Q: What does PET-OMAD-S (machine-learned potential) give for fcc Cu (-1% [001] uniaxial strain)?
A: The strain energy is 0.241 meV per atom and the σ (uniaxial, tension positive) is -0.673 GPa.

Q: What does DFT (PBEsol) give for ScBiS3 (R3c) (-1.6% [1-100] uniaxial strain)?
A: The strain energy is 1.161 meV per atom and the σ (uniaxial, tension positive) is -0.993 GPa.